RPBE//rev-vdW-DF2 predicts that the reaction MoCp(CO)2(NO)* → MoCp(CO)2* + NO* on Mo(321) precovered with 1.8 (Cp) per nm² (1.67 nm² cell) (remark: the saddle has no imaginary mode on a rigid slab) has an energy of the transition state relative to the gas-phase reactant of -1.14 eV.
r²SCAN+rVV10//rev-vdW-DF2 gives the reaction (CH3)2NNH2* → N(CH3)2* + NH2* on Ru(0001) precovered with 5.9 Cl per nm² (1.02 nm² cell) (remark: the same calculation in rev-vdW-DF2 missed its lab check on clean surfaces' barriers; any barrier to entering the layer is left out) an energy of the transition state relative to the gas-phase reactant of -0.96 eV.
RPBE//rev-vdW-DF2 gives cyclo[CH2CH2CH2CH2CH2CH2]_ads → cyclo[CH2CH2CH2CH2CH2CH]_ads + H_ads at the iridium (100) surface an energy of the transition state relative to the gas-phase reactant of 0.89 eV.